First-principles data

[PBE+D3(BJ)] ordered In0.5Ga0.5N (P-4m2): lowest zone-center optical phonon frequency (negative if imaginary) = 143.5 cm⁻¹
[DFT (r2SCAN)] Al3Cd (P-6m2): lowest zone-center optical phonon frequency (negative if imaginary) = 59.88 cm⁻¹
[DFT (PBE)] δ-NW (P-6m2), +0.8% uniaxial deformation along [1-100]: lowest zone-center optical phonon frequency (negative if imaginary) = 446.4 cm⁻¹
[DFT (PBE)] hexagonal Na3Sb (P63/mmc), +0.8% biaxial strain in the (0001) plane: lowest zone-center optical phonon frequency (negative if imaginary) = 51.54 cm⁻¹